DFT results

r2SCAN with semicore states run on low-density amorphous structure of InGaZnO4 at 5.24 grams per cubic centimetre, O atom (bonded to 1 In and 2 Zn at 1.87 to 2.09 Å), defect-free, quenched sample 1 (remark: such values missed their lab check; a learned potential made the glass) finished: nuclear quadrupole coupling constant C_Q of ¹⁷O = 5.42 MHz